{"formula": "AlAu4Sr2Ge3", "sg": "P-4m2, No. 115", "xc": "r2SCAN", "number of 5d electrons per gold atom in filled states": 9.6, "DOS-weighted average of E − E_F over occupied Au 5d states [eV]": -5.21, "number of 3p electrons per aluminum atom in filled states": 2.4, "DOS-weighted average of E − E_F over occupied Al 3p states [eV]": -3.31, "number of 4s electrons per germanium atom in filled states": 1.6, "DOS-weighted average of E − E_F over occupied Ge 4s states [eV]": -8.64}
{"formula": "monoclinic InKRb2F6", "xc": "r2SCAN", "number of 5p electrons per indium atom in filled states": 0.5, "In 5p-band center vs. VBM (occupied states) [eV]": -1.76, "number of 2p electrons per fluorine atom in filled states": 5.7, "F 2p-band center vs. VBM (occupied states) [eV]": -0.68}
{"formula": "La2PdSi3", "sg": "Imm2", "xc": "r2SCAN", "number of 3p electrons per silicon atom in filled states": 2.9, "DOS-weighted average of E − E_F over occupied Si 3p states [eV]": -3.01}
{"formula": "C14H14CoO7", "sg": "C2/c, No. 15", "xc": "r²SCAN+rVV10", "number of 3d electrons per cobalt atom in filled states": 7.2, "Co 3d-band center vs. VBM (occupied states) [eV]": -2.08, "number of 1s electrons per hydrogen atom in filled states": 0.6, "H 1s-band center vs. VBM (occupied states) [eV]": -7.42, "number of 2p electrons per carbon atom in filled states": 2.6, "C 2p-band center vs. VBM (occupied states) [eV]": -5.62}
{"formula": "PuCe2Br8", "sg": "C2/m, No. 12", "xc": "r²SCAN+rVV10", "number of 5d electrons per cerium atom in filled states": 1.5, "number of 4f electrons per cerium atom in filled states": 1.3, "DOS-weighted average of E − E_F over occupied Ce 4f states [eV]": -0.71, "number of 6d electrons per plutonium atom in filled states": 1.5, "number of 5f electrons per plutonium atom in filled states": 5.7, "DOS-weighted average of E − E_F over occupied Pu 5f states [eV]": -0.84}
{"formula": "CuSb6O8(SO4)2", "sg": "P-1", "xc": "r²SCAN+rVV10", "number of 3d electrons per copper atom in filled states": 9.2, "Cu 3d-band center vs. VBM (occupied states) [eV]": -2.19, "number of 5s electrons per antimony atom in filled states": 1.6, "Sb 5s-band center vs. VBM (occupied states) [eV]": -5.91, "number of 5p electrons per antimony atom in filled states": 1.5, "Sb 5p-band center vs. VBM (occupied states) [eV]": -3.76}
{"formula": "Cu2AsO4", "sg": "P-1, No. 2", "xc": "r²SCAN+U", "number of 3d electrons per copper atom in filled states": 9.5, "Cu 3d-band center vs. VBM (occupied states) [eV]": -3.10, "number of 4s electrons per arsenic atom in filled states": 0.5, "As 4s-band center vs. VBM (occupied states) [eV]": -10.40, "number of 4p electrons per arsenic atom in filled states": 1.2, "As 4p-band center vs. VBM (occupied states) [eV]": -6.56}
{"formula": "BaSnP2O8", "sg": "P-3, No. 147", "xc": "r2SCAN", "number of 5p electrons per barium atom in filled states": 6.0, "Ba 5p-band center vs. VBM (occupied states) [eV]": -10.17, "number of 5s electrons per tin atom in filled states": 0.6, "Sn 5s-band center vs. VBM (occupied states) [eV]": -8.25, "number of 5p electrons per tin atom in filled states": 0.9, "Sn 5p-band center vs. VBM (occupied states) [eV]": -5.82}
{"formula": "Tl2Pb2NpO6", "sg": "C2/m", "xc": "r²SCAN+U", "number of 6s electrons per thallium atom in filled states": 1.8, "Tl 6s-band center vs. VBM (occupied states) [eV]": -3.45, "number of 6p electrons per thallium atom in filled states": 0.6, "Tl 6p-band center vs. VBM (occupied states) [eV]": -2.82, "number of 6s electrons per lead atom in filled states": 1.8, "Pb 6s-band center vs. VBM (occupied states) [eV]": -5.70}
{"formula": "Cr2Eu5O12", "sg": "C2/m, No. 12", "xc": "r2SCAN", "number of 2p electrons per oxygen atom in filled states": 4.8, "DOS-weighted average of E − E_F over occupied O 2p states [eV]": -2.94}
{"formula": "YZr2Zn2", "sg": "Cmcm", "xc": "r2SCAN", "number of 4d electrons per yttrium atom in filled states": 2.5, "DOS-weighted average of E − E_F over occupied Y 4d states [eV]": -1.82, "number of 4d electrons per zirconium atom in filled states": 3.3, "DOS-weighted average of E − E_F over occupied Zr 4d states [eV]": -1.44, "number of 3d electrons per zinc atom in filled states": 9.9, "DOS-weighted average of E − E_F over occupied Zn 3d states [eV]": -7.28}
{"formula": "C5H3AgBrNO3S", "sg": "C2/c, No. 15", "xc": "r²SCAN+rVV10", "number of 2p electrons per nitrogen atom in filled states": 3.3, "N 2p-band center vs. VBM (occupied states) [eV]": -4.82, "number of 1s electrons per hydrogen atom in filled states": 0.7, "H 1s-band center vs. VBM (occupied states) [eV]": -6.67, "number of 3p electrons per sulfur atom in filled states": 1.3, "S 3p-band center vs. VBM (occupied states) [eV]": -7.12}
{"formula": "GaFe4Ti", "sg": "F-43m, No. 216", "xc": "r2SCAN", "number of 4p electrons per gallium atom in filled states": 2.7, "DOS-weighted average of E − E_F over occupied Ga 4p states [eV]": -3.68}
{"formula": "Mn4YLa3Si4", "sg": "P4mm, No. 99", "xc": "r2SCAN", "number of 3d electrons per manganese atom in filled states": 5.6, "DOS-weighted average of E − E_F over occupied Mn 3d states [eV]": -3.29, "number of 3p electrons per silicon atom in filled states": 3.3, "DOS-weighted average of E − E_F over occupied Si 3p states [eV]": -2.66}
{"formula": "CrY6Si2S14", "sg": "P1, No. 1", "xc": "r2SCAN", "number of 4d electrons per yttrium atom in filled states": 1.7, "number of 3d electrons per chromium atom in filled states": 4.8, "Cr 3d-band center vs. VBM (occupied states) [eV]": -2.43, "number of 3p electrons per silicon atom in filled states": 2.2, "number of 3p electrons per sulfur atom in filled states": 4.7, "S 3p-band center vs. VBM (occupied states) [eV]": -4.14}
{"formula": "Nb3AlC", "sg": "Cmcm", "xc": "r2SCAN", "number of 4d electrons per niobium atom in filled states": 4.1, "DOS-weighted average of E − E_F over occupied Nb 4d states [eV]": -2.55, "number of 3p electrons per aluminum atom in filled states": 2.2, "DOS-weighted average of E − E_F over occupied Al 3p states [eV]": -2.58, "number of 2p electrons per carbon atom in filled states": 3.2, "DOS-weighted average of E − E_F over occupied C 2p states [eV]": -4.26}
{"formula": "InZr4C2Se", "sg": "P-6m2, No. 187", "xc": "r2SCAN", "number of 2p electrons per carbon atom in filled states": 3.3, "DOS-weighted average of E − E_F over occupied C 2p states [eV]": -3.33, "number of 4p electrons per selenium atom in filled states": 4.6, "DOS-weighted average of E − E_F over occupied Se 4p states [eV]": -4.62}
{"formula": "Bi3SnRh4Sr2", "sg": "P-4m2, No. 115", "xc": "r2SCAN", "number of 4d electrons per rhodium atom in filled states": 8.6, "DOS-weighted average of E − E_F over occupied Rh 4d states [eV]": -2.27, "number of 5s electrons per tin atom in filled states": 1.5, "DOS-weighted average of E − E_F over occupied Sn 5s states [eV]": -7.68, "number of 5p electrons per tin atom in filled states": 2.8, "DOS-weighted average of E − E_F over occupied Sn 5p states [eV]": -2.98}
{"formula": "Mo2AlAgO8", "sg": "C2/c, No. 15", "xc": "r2SCAN", "number of 4d electrons per silver atom in filled states": 9.9, "Ag 4d-band center vs. VBM (occupied states) [eV]": -0.96, "number of 3p electrons per aluminum atom in filled states": 0.6, "Al 3p-band center vs. VBM (occupied states) [eV]": -5.30, "number of 4d electrons per molybdenum atom in filled states": 3.4, "Mo 4d-band center vs. VBM (occupied states) [eV]": -4.74}
{"formula": "EuB2H6", "sg": "C2/m, No. 12", "xc": "r2SCAN", "number of 5d electrons per europium atom in filled states": 1.0, "Eu 5d-band center vs. VBM (occupied states) [eV]": -6.74, "number of 4f electrons per europium atom in filled states": 7.0, "Eu 4f-band center vs. VBM (occupied states) [eV]": -0.18, "number of 2p electrons per boron atom in filled states": 2.7, "B 2p-band center vs. VBM (occupied states) [eV]": -5.08}
{"formula": "Pt9Pd2Ru", "sg": "P4/mmm, No. 123", "xc": "r2SCAN", "number of 4d electrons per ruthenium atom in filled states": 7.0, "DOS-weighted average of E − E_F over occupied Ru 4d states [eV]": -3.20, "number of 4d electrons per palladium atom in filled states": 9.2, "DOS-weighted average of E − E_F over occupied Pd 4d states [eV]": -2.82, "number of 5d electrons per platinum atom in filled states": 8.9, "DOS-weighted average of E − E_F over occupied Pt 5d states [eV]": -3.46}
{"formula": "PtNiFeMo", "sg": "I-4m2, No. 119", "xc": "r2SCAN", "number of 5d electrons per platinum atom in filled states": 8.8, "DOS-weighted average of E − E_F over occupied Pt 5d states [eV]": -4.64}
{"formula": "La3BaSe4", "sg": "Cmmm, No. 65", "xc": "r²SCAN+rVV10", "number of 5p electrons per barium atom in filled states": 6.0, "DOS-weighted average of E − E_F over occupied Ba 5p states [eV]": -14.08, "number of 5d electrons per lanthanum atom in filled states": 2.1, "number of 4f electrons per lanthanum atom in filled states": 0.2, "DOS-weighted average of E − E_F over occupied La 4f states [eV]": -2.42, "number of 4p electrons per selenium atom in filled states": 4.7}
{"formula": "MoTa2Ti4", "sg": "P-1, No. 2", "xc": "r2SCAN", "number of 3d electrons per titanium atom in filled states": 2.9, "DOS-weighted average of E − E_F over occupied Ti 3d states [eV]": -1.28, "number of 5d electrons per tantalum atom in filled states": 4.1, "DOS-weighted average of E − E_F over occupied Ta 5d states [eV]": -1.79, "number of 4d electrons per molybdenum atom in filled states": 5.5, "DOS-weighted average of E − E_F over occupied Mo 4d states [eV]": -2.01}
{"formula": "ZnZr2Sb", "sg": "P2_1/m, No. 11", "xc": "r2SCAN", "number of 5p electrons per antimony atom in filled states": 3.8, "DOS-weighted average of E − E_F over occupied Sb 5p states [eV]": -3.77}
{"formula": "YNiGe3", "sg": "Cmmm", "xc": "r2SCAN", "number of 4d electrons per yttrium atom in filled states": 2.2, "DOS-weighted average of E − E_F over occupied Y 4d states [eV]": -2.89, "number of 3d electrons per nickel atom in filled states": 8.9, "DOS-weighted average of E − E_F over occupied Ni 3d states [eV]": -2.61, "number of 4s electrons per germanium atom in filled states": 1.4, "DOS-weighted average of E − E_F over occupied Ge 4s states [eV]": -9.20}
{"formula": "Zn3PtSc", "sg": "Pm-3m, No. 221", "xc": "r2SCAN", "number of 3d electrons per scandium atom in filled states": 2.2, "DOS-weighted average of E − E_F over occupied Sc 3d states [eV]": -1.82, "number of 5d electrons per platinum atom in filled states": 9.3, "DOS-weighted average of E − E_F over occupied Pt 5d states [eV]": -3.56, "number of 3d electrons per zinc atom in filled states": 10, "DOS-weighted average of E − E_F over occupied Zn 3d states [eV]": -7.22}
{"formula": "Au5In6", "sg": "C2/m", "xc": "r2SCAN", "number of 5d electrons per gold atom in filled states": 9.6, "DOS-weighted average of E − E_F over occupied Au 5d states [eV]": -4.86, "number of 5s electrons per indium atom in filled states": 1.4, "DOS-weighted average of E − E_F over occupied In 5s states [eV]": -5.04, "number of 5p electrons per indium atom in filled states": 1.8, "DOS-weighted average of E − E_F over occupied In 5p states [eV]": -3.55}
{"formula": "PdTlLiO4", "sg": "Imma, No. 74", "xc": "r2SCAN", "number of 2p electrons per oxygen atom in filled states": 4.9, "O 2p-band center vs. VBM (occupied states) [eV]": -2.86}
{"formula": "VAsO2Cl", "sg": "P21/m", "xc": "r²SCAN+U", "number of 3d electrons per vanadium atom in filled states": 3.5, "V 3d-band center vs. VBM (occupied states) [eV]": -0.89, "number of 4s electrons per arsenic atom in filled states": 1.5, "As 4s-band center vs. VBM (occupied states) [eV]": -8.42, "number of 4p electrons per arsenic atom in filled states": 1.7, "As 4p-band center vs. VBM (occupied states) [eV]": -5.19}
{"formula": "InAg2BaGe", "sg": "Imm2, No. 44", "xc": "r2SCAN", "number of 5p electrons per indium atom in filled states": 2.4, "DOS-weighted average of E − E_F over occupied In 5p states [eV]": -2.82, "number of 4s electrons per germanium atom in filled states": 1.5, "DOS-weighted average of E − E_F over occupied Ge 4s states [eV]": -8.39, "number of 4p electrons per germanium atom in filled states": 3.4, "DOS-weighted average of E − E_F over occupied Ge 4p states [eV]": -2.47}
{"formula": "Pa2BaRb2O7", "sg": "I4/mmm, No. 139", "xc": "r2SCAN", "number of 4p electrons per rubidium atom in filled states": 5.9, "Rb 4p-band center vs. VBM (occupied states) [eV]": -9.76, "number of 5p electrons per barium atom in filled states": 5.9, "Ba 5p-band center vs. VBM (occupied states) [eV]": -11.29, "number of 6d electrons per protactinium atom in filled states": 1.7, "Pa 6d-band center vs. VBM (occupied states) [eV]": -2.91}